DFT results

AsGaHf in No. 129 by DFT-r2SCAN -> density 9.559 g/cm³, mean distance to the nearest neighbour 2.681 Å, lattice constant a 3.729 Å, lattice constant c 8.073 Å, mean distance from the Hf site to its 9 nearest neighbours 2.838 Å